DFT results

In2PtRhBa (space group P4/nmm) / PET-OMat-S (machine-learned potential) / C44: 15.16 GPa / polycrystalline Poisson's ratio ν (Hill average): 0.378 / polycrystalline longitudinal sound velocity: 3.250 km/s / shear sound speed (polycrystalline): 1.440 km/s / elastic Debye temperature θD: 165.9 K
AgLaSe2O8 (space group P-3m1) / r2SCAN meta-GGA / volume per atom: 17 Å3/atom
Nb5Te4 (space group I4/m), yttrium at the niobium position (7-fold site), 1 out of 15 / DFT (PBEsol) / substitution energy: -1.0 eV
Ga2Ir2ScMg, film with its surfaces parallel to the (11-20) planes, approx. thickness 9 Å, Al instead of the outermost Ga / HSE06 hybrid DFT / work function: 4.5 eV
ReMnCr2Sc4C2Si4 (space group P1) / DFT (PBEsol) / magnetization M: 0.0 μB/atom
BaMgAg (space group P4/nmm), (100) surface, 9.4 Å film / HSE12s / work function: 2.8 eV
AuSbTe (space group C2/m) / DFT (PBEsol) / volume per atom: 26 Å3/atom
anatase titanium dioxide (space group I41/amd) / WC / calculated maximum bandgap in the neighbourhood of the Fermi energy: 2.031 eV / calculated energy of the lowest unoccupied state relative to the highest occupied state: 2.031 eV [experiment: band gap 3.28 eV (anatase, commercial powder, 9 m2/g)]
Sb6SeTe8 (space group C2/m), two-dimensional (2D) nanosheet, 1L nanosheet / rev-vdW-DF2 / hole eff. mass (directional harmonic avg.): 0.369 m_e
LaAlO3 (lanthanum aluminate) (space group Imma), gallium at the aluminum position, 1 out of 12 / SevenNet-0 (machine-learned potential) / substitution energy: 3.3 eV
CdBaOS (11-20) surface (space group P63mc), slab thickness = 4.2 Å / DFT (PBEsol) / ionization potential: 4.6 eV
alpha′-InAg3 (space group Pm-3m) / PBEsol+SOC / density of states within about 0.4 eV of the Fermi energy: 0.313 states/eV per atom